| Crystal | System | Method | Remark | Result |
|---|---|---|---|---|
| tungsten impurity at the CSL Σ9 (221)[1-10] symmetric tilt boundary in fcc rhodium | substitutional at a Rh site 2.4 Å from the GB plane, one solute per 0.87 nm² | r²SCAN | this method missed its lab check | segregation energy from a substitutional site in bulk Rh (negative if bound) 0.26 eV |
| interfacial Cl at coincident Rh(111)/TiN(001) | 1 solute per 1.00 nm², 16:11 surface unit cell match, twist angle 4.3°, TiN strain 2.4% and -0.8% | r²SCAN | not checked against measurements; an idealized interface, with no sites tried inside the TiN | segregation energy from a substitutional site in bulk Rh (negative if bound) (most stable site) -1.70 eV |
| Sn at the coincidence interface of Rh(111) with Al-terminated α-Al2O3(0001) | substituting on the most open Rh site, one solute atom per 0.75 nm², matched at 3:1 surface cells, rotated by 30°, Al2O3 strained by -2.2% and -2.2% | r²SCAN | not checked against measurements; an idealized interface, with no sites tried inside the Al2O3; the cell's two interfaces act on each other across the thin layer; a lower structure may exist; a lower, rearranged form isn't counted; the host has moments that may be an artifact | segregation energy from a substitutional site in bulk Rh (negative if bound) -0.28 eV |
| nickel at the coincidence-lattice interface of rhodium (111) with the (0001) face of β-phase Si<sub>3</sub>N<sub>4</sub> | 1 solute per 1.56 nm², 25:3 surface unit cell match, twist angle 30°, Si<sub>3</sub>N<sub>4</sub> strain 2% and 2% | GGA-PBEsol | not checked against measurements; an idealized interface, with no sites tried inside the Si3N4 | segregation energy from a substitutional site in bulk Rh (negative if bound) (most stable site) -0.38 eV |